We ran PET-OMAD-S+D3(BJ) (machine-learned potential) on BiK$_{3}$O$_{3}$ in P2$_{1}$3, no. 198 (under biaxial strain of -0.75% in the (111) plane) and found that its cell volume per atom is 18.9 Å³ per atom.
We ran SevenNet-l3i5 (machine-learned potential) on ordered Ba$_{0.5}$Sr$_{0.5}$NbO$_{3}$ in P4/mmm, no. 123 (under biaxial strain of +1% in the (100) plane) and found that its E$_{strained}$ − E$_{unstrained}$ is 2.986 meV/atom and its mean in-plane stress σ$_{∥}$ (positive = tensile) is 3.342 GPa.
When Al$_{2}$Ga$_{2}$N$_{3}$Sb in Pm, no. 6 is calculated with PET-OMAD-S (machine-learned potential), the modulus of rigidity (Hill average) is 34.07 GPa, the Young's modulus E in the Hill approximation is 88.59 GPa, the Hill-averaged Poisson ratio is 0.300, the polycrystalline P-wave velocity is 4.970 km/s, the isotropic aggregate V$_{S}$ is 2.656 km/s and the elastic-constant Debye temperature T$_{D}$ is 355.4 K.
When NbZrN$_{2}$ in P4/mmm, no. 123 ([001] axis strained uniaxially by -1%) is calculated with rev-vdW-DF2, the cell volume per atom is 11.3 Å³ per atom.
We ran PBE on Co$_{2}$Fe$_{2}$Mn in Fmmm, no. 69 (under biaxial strain of -3% in the (001) plane) and found that its length of lattice vector a is 2.708 angstrom, its lattice parameter b is 3.882 angstrom, its cell parameter along the c axis is 20.49 angstrom, its mass density is 8.773 g/cm^3, its average nearest-neighbour interatomic distance is 2.367 angstrom and its smallest first-neighbour distance of manganese is 2.367 angstrom.
When MgZn2Se3 in P3m1 is calculated with PBEsol, the hole eff. mass (directional harmonic avg.) is 0.275 mₑ.
We ran PBEsol on a sheet of TiBr3 and found that its E$_{vac}$ − E$_{F}$ is 4.89 eV.
Experimentally, GaSb (F-43m) has a formation enthalpy of -43.9 kJ/mol (298 K). We ran PET-OMat-S (machine-learned potential) on gallium antimonide and found that its ΔH$_{f}$ is -0.14 eV atom⁻¹.